We ran r²SCAN on Cl on O's site in cubic La2O3 (Ia-3) and found that its d<sub>min</sub>(Cl–La), q = +1 is 2.73 Å and its chlorine displacement from the lattice site in the +1 charge state is 0.43 Å.